Simulation summary

Hf3S3Te2Se (No. 157), under uniaxial strain of +2% in the [11-20] direction by rev-vdW-DF2 (remark: doubtful) → density of states within about 0.2 eV of the Fermi level 0.065 states/eV per atom
LaYAl2O6 (lanthanum yttrium aluminum oxide) (No. 155), biaxially strained by -2.4% in the (0001) plane by GGA-PBE → volume 10.4 Å³ per atom
InYB2N4 (No. 8) by r²SCAN → calculated band gap 1.07 eV
PbSiO3 (Pm-3m), +4.5% shear strain between [001] and [110] by r2SCAN+D3(BJ) → energy relative to the unstrained cell 14.79 meV/atom, shear stress 10.52 GPa
lautite (CuAsS), biaxially strained by +2% in the (001) plane by GGA-PBE → density of states within about 0.4 eV of the Fermi level 0.114 states/eV per atom, energy relative to the unstrained cell 3.879 meV/atom, mean in-plane stress, positive in tension 1.617 GPa
gallium(III) selenide (Ga2Se3) (No. 169), cell parameters taken from In2Se3 by GGA-PBEsol → mean distance to the nearest neighbour 2.427 Å, mean distance from the Ga site to its first shell of neighbours 2.549 Å
Ba3P2As4I4 (No. 156) by GGA-PBEsol (remark: doubtful: it includes the strain energy of another functional's geometry) → formation energy -0.50 eV per atom
YScAl2O6 (yttrium scandium aluminum oxide) (No. 146) by GGA-PBE → calculated band gap 4.52 eV
Pb3C2Ge (P3m1), +1.5% biaxial strain in the (0001) plane, other dimensions held by GGA-PBE → density of states within about 0.2 eV of the Fermi level 0.244 states/eV per atom, mean in-plane stress, positive in tension 1.781 GPa
D023 hafnium trialuminide, biaxially strained by +2.25% in the (100) plane by vdW-DF-cx → density of states within about 0.2 eV of the Fermi level 0.279 states/eV per atom
Al4NP2As (No. 160) by r²SCAN (remark: doubtful: it includes the strain energy of another functional's geometry) → formation energy -0.65 eV per atom
La-In compound La3In (No. 194), biaxially strained by -3.6% in the (10-10) plane by AM05 → density of states within about 0.2 eV of the Fermi level 1.217 states/eV per atom
ordered CdS0.5Se0.5 (No. 156) by GGA-PBE → volume 27.9 Å³ per atom
TaYBr2Cl6 (No. 1) by GGA-PBE → electron effective mass 2.17 electron masses
double perovskite BiCuCs2Cl6 (No. 225) by GGA-PBEsol → volume 27.8 Å³ per atom
Mn-Pd compound MnPd (No. 221) by GGA-PBEsol (remark: not the ground state) → density of states within about 0.2 eV of the Fermi level 0.547 states/eV per atom, mean Fermi velocity 6.122 10⁵ m/s, spin polarisation near the Fermi level -41.75 %, largest spin moment on one atom 3.885 μB; vs experiment: MnPd (P4/mmm): ordered moment 4.4 μB (for Mn, neutron diffraction)